| compound | case | theory | remark | result |
|---|---|---|---|---|
| epitaxial Zr strained to the in-plane lattice of V(100) | 1 monolayer | r2SCAN+rVV10 | the slab's magnetism may be an artefact | work function, φ 4.14 eV; nearest-neighbour distance between first-layer atoms and substrate V atoms 2.81 angstrom; first-layer Bader charge per atom 0.17 e; absolute Hirshfeld spin moment per atom of the top layer 0.56 Bohr magnetons; d-band center of the top layer relative to the Fermi level 1.60 eV |
| borosilicate glass with four B for every 15 Si, containing one interstitial Al atom | lowest-energy site per supercell, averaged over supercells | HSE06 on r2SCAN geometries | not checked against measurements; the glass is a bond-switching model | trap level E_t − E_v (3+/+) 2.35 eV; trap level E_t − E_v (+/0) 4.80 eV |
| reaction Ru(CF3C(O)CC(CF3)O)(hfac)* → Ru(hfac)* + CF3C(O)CC(CF3)O* on Ru(0001) | hfac: hexafluoroacetylacetonate | rev-vdW-DF2 | this method puts whole depositions too far uphill | ΔE_rxn (species adsorbed separately) 0.27 eV |
| B2 RuZr | r2SCAN-relaxed structure | r²SCAN | - | ρ₀λ figure of merit in the constant-mean-free-path approximation 17.4 ×10⁻¹⁶ Ω m² |